Crystal & Symmetry & Functional & Remark & ΔH$_{mix}$ from the Fm-3m end members Sr and Ag [meV atom⁻¹] \\
\hline
SrAg3 & Pm-3m & PBEsol & doubtful: the cell and its end members may not have kept one structure & 23.28 \\